DFT results

Within r2SCAN, contact part, FeRaO₃ (space group P3̄m1) (element: Fe) is found to have a Fermi-contact part of the iron hyperfine field (HFF) of 25.5 T.